DFT results

interstitial H in a non-crystalline In-Ga-Zn mixed oxide (In:Ga:Zn = 1:3:2 by moles of metal), 168-atom sample no. 5 by HSE06 (relaxed in HSE06) + transition-state theory with r2SCAN prefactors (remark: a learned potential made the glass; the activation energy is too high, to judge by measurements) => log10 of the diffusivity's Arrhenius prefactor in cm²/s (charge +1, 100 to 400 °C) -1.0